Computed values

Sn2As3O10 (Cm, #8) was studied in DFT-r2SCAN, where its DOS near E_F (about ±0.4 eV) equals 0.186 states/eV per atom.